alpha-Ga₂O₃ (space group #167), H at an interstitial site, charge +1, no free-carrier scattering, averaged over directions
functional: HSE06 (partly with r²SCAN force constants) + T-matrix and Boltzmann transport
remark: the same calculation in r2SCAN missed its lab check on dopants that give free carriers; the defect's scattering is probably a little low
κph (T = 300 K, n_def = 1 × 10¹⁷ cm⁻³): 14.7 W m-1 K-1
lattice thermal conductivity at 300 K for a defect concentration of 1 × 10¹⁸ cm⁻³: 14.7 W m-1 K-1
κL at 300 K with 1 × 10¹⁹ defects/cm³: 14.6 W m-1 K-1
lattice thermal conductivity (LTC) with 1 × 10^20 defects/cm^3 at T = 300 K: 13.9 W m-1 K-1
kL (300 K, defect conc. 1e21 cm⁻³): 10.2 W m-1 K-1

electron-impact dissociative attachment of SOCl gas forming SCl and O⁻
functional: PBE0-D3(BJ)//ωB97X-D3(BJ)
remark: not checked against measurements
thermochemical reaction threshold ΔE(0 K): 3.43 eV

θ-TaN(0001), with a full layer of NH in the places of the next N
functional: RPBE on r²SCAN+rVV10 geometries
remark: an idealized termination
work function: 2.8 eV

fcc Cu Σ17 [001](530) symmetric tilt GB
functional: r2SCAN
radius of the largest sphere that contains no nucleus: 1.96 Å

H-terminated Si(001)-(2×1), band of the wag of BH2 bonded to two Ge (one mode per cell) at the reacting site after the step BH3(g) + H* → BH2* + H2(g) (at a surface Ge atom next to Ge), 2.4 nm² cell
functional: rev-vdW-DF2
remark: the product may have lower forms
harmonic frequency: 750 cm⁻¹

C₂H₄* → 2 CH₂* on Mo(110)
functional: rev-vdW-DF2
remark: this method missed its lab check
forward barrier Ea,fwd, referenced to the adsorbed reactant: 0.88 eV
Ea,app (from the gas-phase reactant): -0.91 eV

gas-phase abstraction pathway from SiHCl₃ + Cl to SiCl₃ + HCl
functional: transition-state theory with Eckart tunneling on CCSD(T)//ωB97X-D3(BJ)
remark: this method's rates of abstraction were about tenfold off measurements; overstated, as the saddle lies below the reactants
log₁₀ of the rate coefficient in cm³ molecule⁻¹ s⁻¹ at 100 °C in the high-pressure limit: -11.5
log₁₀ of the rate coefficient in cm³ molecule⁻¹ s⁻¹ at 200 °C in the high-pressure limit: -11.4
log₁₀ of the rate coefficient in cm³ molecule⁻¹ s⁻¹ at 300 °C in the high-pressure limit: -11.4
log₁₀ of the rate coefficient in cm³ molecule⁻¹ s⁻¹ at 400 °C in the high-pressure limit: -11.3

Sr/Sn co-substituted wurtzite GaN with cation-site fractions of 4.17% Sr and 4.17% Sn, stress-free, one quasi-random Ga44Sr2Sn2N48 cell
functional: r2SCAN
remark: not checked against measurements
a lattice parameter: 3.229 Å
unit-cell dimension along the c axis: 5.243 Å

antipolar orthorhombic (Pbca) Hf₀.₅Zr₀.₅O₂ co-doped with 3.12 cat.% Al and 3.12 cat.% Ta, stress-free, one quasi-random Hf15Zr15AlTaO64 cell
functional: r²SCAN+rVV10
remark: not checked against measurements
shortest pseudocubic lattice parameter: 4.999 Å
intermediate pseudo-cubic cell parameter: 5.052 Å
largest pseudocubic lattice parameter: 5.219 Å

the aqueous cleavage of the Si-Ge bond of SiH(SiH3)2-GeH3 (a cluster model of SiGe) by F⁻, 3 further explicit waters, etchant at 1 mol/L, associative path
functional: ωB97M-V/SMD//B3LYP-D4
remark: this method missed its lab check
ΔEel(separated reactants → reactant complex): -22.3 kJ/mol
electronic energy change from the separated reactants to the first transition state (forming the Si-F bond): -10.6 kJ/mol
electronic energy of intermediate 1 (adduct) referenced to the infinitely separated reactants: -13.9 kJ/mol
E_elec rel. to isolated reactants (2nd intermediate, bond broken, new group on centre): 15.0 kJ/mol
electronic energy of the third transition state relative to the separated reactants (Si-O forms and H transfer): 49.1 kJ/mol
E_elec(PC) rel. to isolated reactants: -56.2 kJ/mol

CH₃CH(CH₃)OH(ads) → CH₃CH(CH₂)OH(ads) + H(ads) on Rh(111) at a PF₃ precoverage of 3.0 nm⁻², 1.01 nm² cell
functional: harmonic transition-state theory on RPBE//rev-vdW-DF2
remark: may be too fast, as any rise to the separated fragments isn't counted
log10 k_fwd (s⁻¹) at 200 °C: 0.9
log10 k_fwd (s⁻¹) at 300 °C: 2.8
log10 k_fwd (s⁻¹) at 400 °C: 4.2

gas-phase reaction Al(C2H5)2F → Al(C2H5)F + C2H5
functional: CCSD(T)//PBE0-D3(BJ)
remark: not checked against measurements
molar reaction enthalpy at 298 K: 321.0 kJ/mol